Calculated properties

Q: What does DFT (PBEsol) give for In at the Sn position in D019 Ti3Sn (site fraction 1/6)?
A: The substitutional energy is 0.7 eV.